According to r2SCAN+rVV10, Fm-3m TiN(100) on Fm-3m CaF2(110), fit 2 (remark: this method failed a lab check: work of separation) has a work of separation of 0.846 J/m².
According to r2SCAN+rVV10, B2 PrMg(100) on orthorhombic BiTi8O7(010) has a work of separation of 1.74 J/m², a shortest distance across of 2.38 Å and a contact potential of -1.59 eV.
At the r2SCAN+rVV10 level, tetragonal BiOF(001) on cubic Ge(100) shows a work of separation of 0.328 J/m², a shortest distance across of 2.02 Å and an interface dipole of -0.623 eV.
At the r2SCAN+rVV10 with HSE06 band edges level, rhombohedral Y2C(0001) on hexagonal MoSe2(0001) (remark: this method failed a lab check: a barrier's change between two metals on one substrate) shows an electron barrier of 0.551 eV and a hole barrier of 0.850 eV.